First-principles data

* fluorinated alpha-Al2O3(0001), 10.2 F/nm², ligand transfer F* + AlCl2(CH3) → Cl* + AlFCl(CH3), which hands Cl to a top Al atom (originally bonded to 2 O and 2 F), 1.37 nm² cell: r2SCAN+rVV10 (remark: the starting site has a lower form) Bader charge of the reacting F atom at the transition state -0.93 e, Bader charge of the reacting Cl atom at the transition state -0.81 e
* Ta(110) with 3.3 F/nm² on the terrace, etch step *TaF + *F → TaF2(g) (the Ta is an adatom, and takes F from the terrace), 1.23 nm² cell: r2SCAN+rVV10 Bader charge of the reacting F atom at the transition state -0.81 e